hybrid DFT (HSE06) gives an O vacancy complexed with substitutional Si on the Ga site in indium gallium zinc oxide InGaZnO4 (P2/m, monoclinic) (with its cations ordered, on the O site with 1 Ga + 3 In neighbours at a mean 2.15 Å, net spin 1 μB at charge +2 and 0 μB at charge +1, in a metastable form at charge +1) (remark: one charge is never the lowest (negative U); the pair isn't bound at some charges; from an extrapolated curve; such values missed their lab check) a relaxation energy (charge +1, from the geometry of charge +2) of 0.66 eV and a Huang Rhys factor (charge +1, from the geometry of charge +2) of 25.
transition-state theory on rev-vdW-DF2//r²SCAN+rVV10 (no better than guessing on published processes) gives the initial uptake of RuO4 after the inhibitor trimethoxy(propyl)silane (100 Pa; a layer with a one-molecule gap in each cell wherever it stays) on clean TiN(100) vs. amorphous Si3N4 (4.3 NH2/nm², 4.3 NH/nm²) (precursor at 10 Pa) (remark: this method missed its lab check on sticking probabilities; first steps on ideal surfaces, not a film's selectivity; one patch of a glass that a learned potential made; the slab has a lower form; this approach missed its lab check on selectivity) a log10 of the uptake rate on TiN(100) over that on Si3N4 (150 °C) of 9.5 and a log10 of the uptake rate on TiN(100) over that on Si3N4 (250 °C) of 9.0.
PBE0-D3(BJ)//ωB97X-D3(BJ) predicts that the gas-phase reaction e + SbF5 → SbF4 + F⁺ + 2e (remark: not checked against measurements) has a thermochemical threshold energy at 0 K of 21.43 eV.
HSE06 on r²SCAN geometries gives an O atom (bonded to 1 In and 3 Ga; 2.77 Å from the defect) at an O vacancy holding one H (charge +1; as H on metal; the missing O was bonded to 2 Ga and 1 Zn; nearest metals Ga at 1.9 Å, Zn at 1.9 Å, Ga at 2.4 Å, Ga at 2.4 Å and Ga at 3.4 Å) in amorphous mixed oxide of indium, gallium and zinc in the atomic proportions 2:1:1 (remark: such values missed their lab check; a learned potential made the glass) a quadrupole coupling C_Q of ¹⁷O of 2.15 MHz.
DFT-PBEsol gives a single Ru adatom on W(110) with Sn in a quarter of its top layer (remark: not checked against measurements; the added element's arrangement is assumed) a hopping diffusion barrier in the easiest direction of 1.498 eV and a barrier for exchange with a surface atom of 1.782 eV.
CCSD(T)//ωB97X-D3(BJ) predicts that the gas-phase dissociation Zr(NH2)(NMe2) → Zr(NH2) + NMe2 (remark: not checked against measurements; a ground state's spin is unsure) has a bond dissociation energy at 0 K of 3.80 eV.
optB88-vdW//rev-vdW-DF2 predicts that the reaction Co(iPr-amd)2* → Co(CH3CH(CH3)NC(CH2)NCH(CH3)CH3)(iPr-amd)* + H* on Si-terminated CoSi2(111) precovered with 5.4 Cl per nm² (1.49 nm² cell, iPr-amd: N,N'-diisopropylacetamidinate) (remark: the same calculation in rev-vdW-DF2 missed its lab check on clean surfaces' barriers; the clean surface was searched harder than the layer; it binds differently on the clean surface) has an energy of the transition state less that on the clean surface, both relative to the gas of 0.64 eV.
hybrid DFT (HSE06) gives GaN (wurtzite), Si content 18.8% of cation sites, compensating cation vacancies 6.25% of cation sites (stress-free, one quasi-random Ga36Si9N48 cell) (remark: this method missed its lab check) a computed band gap (counting any defect levels) of 3.0 eV.
r²SCAN+rVV10 predicts that a free-standing (100) film of 5 cation layers cut from antipolar orthorhombic (Pbca) HfO2 (indexed on a 10.0 × 5.2 × 5.0 Å cell, bare) (remark: not checked against measurements; the k-mesh can miss a band edge) has an ionisation energy (face with the higher vacuum level) of 7.45 eV, an ionisation energy (face with the lower vacuum level) of 7.21 eV, an electron affinity (face with the higher vacuum level) of 3.15 eV, an electron affinity (face with the lower vacuum level) of 2.91 eV and a computed band gap (counting any surface states) of 4.3 eV.
DFT (r2SCAN) predicts that Al,F-codoped t-HfO2 (P42/nmc) with 3.12% Al on the cation sublattice and 1.56% F on the anion sublattice (stress-free, one quasi-random Hf31AlO63F cell) (remark: not checked against measurements; the tetragonal cell is distorted, and is tetragonal only on average) has a computed band gap (counting any defect levels) of 5.1 eV.
DFT-PBEsol predicts that 2 atomic planes of hcp Ti(0001) sandwiched between two fcc Rh(111) electrodes (listed from the bottom up, matched at 16:13:16 surface cells, strained by up to 1%, each crystal's close-packed rows turned from the last one's by 14° then 14°, the two leads twinned) (remark: the same calculation in r2SCAN missed its lab check; an idealized interface; a lower structure may exist) has a work of adhesion (between the Ti and the upper Rh) of 5.58 J/m².
ωB97X-D3(BJ) gives gaseous SiMeCl3⁻ (doublet, anion of: trichloro(methyl)silane) a largest Cl-Si-Cl angle of 157 degrees.
r²SCAN+rVV10 gives WCl5 adsorbed on amorphous Al2O3 with 7.2 OH per nm² (1.11 nm² cell) (remark: includes a surface proton's move; one patch of a glass that a learned potential made; the adsorbed molecule has a nearly broken bond; the slab has a lower form) a change in the cell's dipole moment on adsorption (positive if its positive end points outward) of -0.91 e Å, a zero-point correction to the adsorption energy of 0.07 eV and a harmonic entropy of adsorption (250 °C, 1 bar) of -211 J/(mol K).
r²SCAN+rVV10 gives an S atom (in SH; bonded to H, and to Si and Ti of the surface) of reacted H2S (split into SH (on Si and Ti) and H (on Si and Ti)) on clean C54 TiSi2(001) surface (coverage 0.64 per nm²) (remark: the thin slab distorts; the surface is metastable, as it has a lower form; other products may be lower) a bond length S-H of 1.35 Å, a bond length S-Si (to the surface) of 2.34 Å, a bond length S-Ti (to the surface) of 2.57 Å and a height above the adsorbate-free surface's top heavy atom of 2.0 Å.
ωB97X-D3(BJ) predicts that the abstraction reaction RhCl(PF3)2 + SiCl3 → Rh(PF3)2 + SiCl4 in the gas phase has a reaction entropy at 298 K and 1 bar of -12.3 J/(mol K) and a zero-point contribution to the reaction enthalpy of -0.8 kJ/mol.
ωB97X-D3(BJ) predicts that the gas-phase oxidative addition of HI to RhCl(CO)2 to form RhHClI(CO)2 has a Hirshfeld charge on the Rh in the first reactant of 0.27 e, a I-H distance (reacting bond in the second reactant) of 1.61 Å, a I-H Mayer bond order (reacting bond in the second reactant) of 0.99 and a Hirshfeld charge on the I in the second reactant of -0.06 e.
r²SCAN on r²SCAN+rVV10 geometries gives a C atom (in C8H13HfO; bonded to H, 2 C and Hf; one of 4 alike) of the adsorbed product of the step O-H* + Hf(MeCp)2Me(OMe) → O-Hf(MeCp)Me(OMe)* + MeCpH on low-cristobalite SiO2 (101) facet terminated by single silanols at 4.9/nm² (coverage 0.61 per nm²) (remark: the product may have lower forms) a Bader charge of C (ground state) of -0.19 e, a Bader charge of C (with the core hole, counting its charge) of -1.29 e and an adsorbate's gain of Bader electrons with the core hole (which overstates the charge transfer) of 0.09.
r²SCAN+rVV10 gives polar orthorhombic (Pca21) ZrO2 with Sn on 6.25% of the cation sites (stress-free, one quasi-random Zr30Sn2O64 cell, uniform polarization reversal with the polar and spacer layers swapping roles) (remark: not checked against measurements; another path to the same state is lower) a switching barrier of 82.6 meV per formula unit.
r²SCAN+rVV10 gives O-modified H:Si0.5Ge0.5(100)-(2×1) (19.6 O adsorbed per nm², initially one H per dimer atom) (1.23 nm² cell) (remark: a rebuilt layer, which a real surface needn't reach; one random arrangement of the alloy) a mean Bader charge (added O bonded to 2 Si, with at least one of those over 0.6 Å above it) of -1.69 e and a mean O-Si bond length (added O bonded to 2 Si, with at least one of those over 0.6 Å above it) of 1.626 Å.
RPBE gives C (Fd-3m, cubic) (in shear on (110) along [001], other stresses relaxed) a true shear stress (at 1.4% shear strain) of 7.63 GPa, a true shear stress (at 3.5% shear strain) of 19.0 GPa, a true shear stress (at 7% shear strain) of 37.4 GPa, a true shear stress (at 10.5% shear strain) of 54.7 GPa, a true shear stress (at 14% shear strain) of 69.8 GPa and a true shear stress (at 17.5% shear strain) of 80.6 GPa.
r²SCAN+rVV10 gives H-covered Si(111) at 2.6 H atoms/nm², starting from the clean (2×2) reconstruction with adatoms and rest atoms (1.53 nm² cell) (remark: a rebuilt layer, which a real surface needn't reach; this method missed its lab check on level shifts) a highest occupied level of the slab (relative to vacuum) of -4.58 eV and a lowest unoccupied level of the slab (relative to vacuum) of -3.97 eV.
r²SCAN+rVV10//rev-vdW-DF2 predicts that the reaction Ru(C6H6)(chd)* → Ru(cyclo[CH2CHCHCHCHCH])(C6H6)* + H* on Ru(0001) precovered with 1.3 chd per nm² (1.59 nm² cell, chd: 1,3-cyclohexadiene) (remark: the same calculation in rev-vdW-DF2 missed its lab check on clean surfaces' barriers; the search may have missed a lower arrangement of the layer; any barrier to entering the layer is left out) has an energy of the transition state relative to the gas-phase reactant of -0.45 eV.
r²SCAN + Boltzmann transport with a constant relaxation time predicts that the lanthanum iridium germanide LaIrGe3 (I4mm, tetragonal) (r2SCAN structure) (remark: this method missed its lab check on Hall coefficients for a constant mean free path) has an ordinary weak-field Hall coefficient at 295 K (negative if electron-like) (field along a) of 3.58 ×10⁻¹⁰ m³/C, an ordinary weak-field Hall coefficient at 295 K (negative if electron-like) (field along c) of 3.55 ×10⁻¹⁰ m³/C and an ordinary weak-field Hall coefficient at 295 K (negative if electron-like) (averaged over directions) of 3.57 ×10⁻¹⁰ m³/C.
r²SCAN ΔSCF predicts that an O atom (of a hydroxyl; neighbours In at 2.10 Å (which has 5 O), Zn at 2.17 Å (5 O), In at 2.41 Å (4 O); H at 0.979 Å; 0.98 Å from the defect) at interstitial H (charge -1; as a hydroxyl; nearest metals Zn at 2.3 Å, In at 2.5 Å, Ga at 2.6 Å, In at 2.8 Å and In at 3.4 Å) in amorphous mixed oxide of indium, gallium and zinc in the atomic proportions 3:2:1 (remark: a learned potential made the glass; it may ionize in a larger cell; metals trap two of the electrons, and in HSE06 such forms are almost never as stable as charge +1; without the cell's charged background, about 0.2 eV higher per unit of positive charge) has a core-level O 1s binding-energy shift (relative to its element's mean in the defect-free film) of 1.11 eV.
RPBE//rev-vdW-DF2 predicts that hfac ligand transfer from BH2OC(CF3)(CHC(CF3)(O))* to the Rh(111) surface to give BH2* (hfac: hexafluoroacetylacetonate) (remark: the barrier may be far too high, as the path may not begin at the reactant's lowest pose) has an energy of the transition state relative to the gas-phase reactant of 0.63 eV.
LAK ΔSCF on r²SCAN geometries predicts that an In atom (with a share of the trapped electrons; neighbours O at 2.13, 2.25, 2.25 and 2.27 Å; nearest metal Zn at 2.70 Å; 4.24 Å from the defect) at interstitial H (charge -1; as a hydroxyl; nearest metals Zn at 2.2 Å, Zn at 2.3 Å, In at 2.5 Å, In at 2.6 Å and In at 2.6 Å) in amorphous indium zinc oxide with an atomic In:Zn ratio of 1:3 (remark: not checked against measurements; a learned potential made the glass; it may ionize in a larger cell; metals trap two of the electrons, and in HSE06 such forms are almost never as stable as charge +1; includes a lasting rearrangement of the glass; without the cell's charged background, about 0.2 eV higher per unit of positive charge) has a core-level In 3d binding-energy shift (relative to its element's mean in the defect-free film) of -0.27 eV.
r²SCAN+rVV10 gives HF/(2×1)-O/Mo(110) with half a monolayer of threefold-site O (coverage 0.89 per nm², intact) (remark: not checked against measurements; at best metastable, as a reacted form is lower in r2SCAN+rVV10) an adsorption energy (negative if bound) of -0.51 eV.
scalar-relativistic ωB97M-V gives an isolated pair of neutral Al and Si atoms (lowest electronic state found, relative to the separate atoms) (remark: not checked against measurements) an interaction energy (1.5 Å apart) of 7.409 eV, an interaction energy (1.6 Å apart) of 4.332 eV, an interaction energy (1.8 Å apart) of 0.648 eV, an interaction energy (2 Å apart) of -1.328 eV and an interaction energy (2.2 Å apart) of -2.220 eV.
HSE06 on r²SCAN geometries predicts that a Ga atom (bonded to 4 O at 1.79 to 1.91 Å) in amorphous mixed oxide of indium, gallium and zinc in the atomic proportions 1:1:4 (defect-free, quenched sample 2) (remark: such values missed their lab check; a learned potential made the glass) has a quadrupole coupling C_Q of ⁷¹Ga of -18.7 MHz.
r²SCAN-D4//ωB97X-D3(BJ) gives gaseous Ir(N2)⁺ (triplet, cation of: (dinitrogen)iridium) (remark: the singlet is spin-contaminated, so the true gap is probably about twice this) an electronic energy of the singlet relative to the triplet of 0.23 eV.
DFT-PBEsol gives polar orthorhombic (Pca21) ZrO2 with Ce on 6.25% of the cation sites ((001) film at -1% biaxial strain, one quasi-random Zr30Ce2O64 cell, single domain, axis 1 the long one and 3 along the polarization as counted from fluorite) (remark: not checked against measurements) a piezoelectric constant e33 of -1.34 C/m², a piezoelectric constant e31 of -1.05 C/m², a piezoelectric constant e32 of -1.79 C/m², a piezoelectric constant e15 of -0.10 C/m² and a piezoelectric constant e24 of 0.84 C/m².
r²SCAN+rVV10 predicts that the reaction HfCp2Cl2 → Hf(C5H5)2Cl* + Cl* (HfCp2Cl2 = dichlorobis(cyclopentadienyl)hafnium) at a full inhibitor layer of acetic acid (bound by AcOH → C2H3O2* + ½ H2; 6.7 per nm²), less one molecule per cell, on Cu(111) (clean surface) (1.48 nm² cell) (remark: not checked against measurements; the inhibitors move aside, over an unknown barrier) has a transition-state energy (relative to the separated reactants) of 0.94 eV, an activation barrier (from the adsorbed state) of 1.62 eV and a shift of the transition-state energy by the inhibitor (inhibited less uninhibited surface, each at its best site) of 1.65 eV.